DFT results

At the PBEsol level, LaBi in Fm-3m shows a net magnetization of 0.00 μB per atom.